First-principles data

When In₅NiY (P4/mmm, no. 123) is calculated with LDA, the density of states N(E) averaged over approximately EF ± 0.2 eV is 0.464 states/eV per atom.